Computed values

Q: What does PBEsol on HSE06 geometries give for a nearest-neighbor In_{Ga}–Li_{Ga} pair in GaN (charge -1, spin 1/2, about Cs symmetry, nucleus: Ga with 4 N at 1.93 to 1.96 Å, 1.94 Å from the atom with the most spin, mean of 2 alike)?
A: The quadrupole coupling eQVzz/h of ⁶⁹Ga is 13.6 MHz and the net spin on the atom (in its Voronoi cell) is -0.001 electrons.